Simulation summary

r2SCAN+rVV10 predicts that KNi₃Se₆ [P-31m] (remark: the magnetic order is undecided) has a largest atom-resolved magnetic moment of 0.33 μB, a magnetisation μ0M of 0.05 T, an abs((N_↑ − N_↓)/(N_↑ + N_↓)) at EF of 97 % and a lowest energy among non-FM spin configurations, referenced to FM of 2 meV per magnetic atom.
r2SCAN predicts that ordered UAs₀.₅P₀.₅ [P6₃/mmc] has a largest atom-resolved magnetic moment of 2.38 μB, a magnetisation μ0M of 0.00 T, an abs((N_↑ − N_↓)/(N_↑ + N_↓)) at EF of 0.0 % and a lowest energy among non-FM spin configurations, referenced to FM of -5.3 meV per magnetic atom.
r2SCAN+U predicts that AgHgMo2F16 [P-1] has a largest atom-resolved magnetic moment of 0.54 μB, a magnetisation μ0M of 0.00 T and a lowest energy among non-FM spin configurations, referenced to FM of -1 meV per magnetic atom.
r2SCAN+U gives Li3NiMn2O6 [C2] a largest atom-resolved magnetic moment of 3.35 μB, a magnetisation μ0M of 0.00 T and a lowest energy among non-FM spin configurations, referenced to FM of -35.8 meV per magnetic atom.
r2SCAN predicts that K₈GdBi [P4/nmm] has a largest atom-resolved magnetic moment of 7.18 μB, a magnetisation μ0M of 0.13 T and an abs((N_↑ − N_↓)/(N_↑ + N_↓)) at EF of 11 %.
r2SCAN gives EuNiAl4Si2 [P4/mmm] a largest atom-resolved magnetic moment of 6.77 μB, a magnetisation μ0M of 0.59 T, an abs((N_↑ − N_↓)/(N_↑ + N_↓)) at EF of 22 % and a lowest energy among non-FM spin configurations, referenced to FM of 7 meV per magnetic atom.
r2SCAN+rVV10 predicts that RbScBr₃ [P6₃/mmc] has a largest atom-resolved magnetic moment of 0.33 μB, a magnetisation μ0M of 0.00 T, an abs((N_↑ − N_↓)/(N_↑ + N_↓)) at EF of 0.0 % and a lowest energy among non-FM spin configurations, referenced to FM of -4 meV per magnetic atom.
r2SCAN+U predicts that MnOF [C2/m] has a largest atom-resolved magnetic moment of 3.35 μB, a magnetisation μ0M of 0.00 T and a lowest energy among non-FM spin configurations, referenced to FM of -32 meV per magnetic atom.